First-principles data

orthorhombic Ba4Pt2LiAuAs4 in Imm2 was studied in PBEsol, where its mixing energy relative to Ba2PtAuAs2 and Ba2PtLiAs2 in the P-6m2 structure equals 1.629 meV per atom.